Computed values

compound & case & method & remark & Arrhenius E_a of the reaction from the adsorbed state at 250 °C [eV] & log k (base 10, k in s⁻¹) for the surface reaction from the adsorbed state at 250 °C & log10(k_rev/s⁻¹) at 250 °C & log10 of the fraction of impinging molecules that react at 250 °C \\
\hline
amorphous SiO2 with 4.1×10¹⁴ OH/cm² & reaction [C2H3O2]* + HfCp2Cl2 → Cl* + [C2H3O2]Hf(C5H5)2Cl (HfCp2Cl2 = dichlorobis(cyclopentadienyl)hafnium) at a full inhibitor layer of acetic acid (bound by AcOH + OH* → C2H3O2* + H2O; 3.4 per nm²), 1.45 nm² surface unit cell, gas-phase pressure of 10 Pa & transition-state theory on HSE06-D3(BJ)//r²SCAN+rVV10 & not checked against measurements; a spectator ligand has slipped on or left its metal; from a constrained structure, not a true saddle; one patch of a glass that a learned potential made; the slab has a lower form; with estimated vibrations & 2.31 & -11.6 & 1.1 & -20.6 \\